First-principles data

formula & space group & system & functional & remark & vertical emission energy if radiative (electron capture at charge +2) [eV] & vertical photoionization energy (electron release from charge +1) [eV] & vertical emission energy if radiative (hole capture at charge +1) [eV] & vertical photoionization energy (hole release from charge +2) [eV] \\
\hline
hafnium(IV) oxide & Pca2$_1$ & oxygen-site nitrogen, O site, CN = 3 (Hf), d$_{avg}$ = 2.10 Å, M = 1 μB (q = +2), 0 μB (q = +1), metastable at q = +1 & HISS & such values missed their lab check & 2.93 & 5.58 & 1.38 & 4.04 \\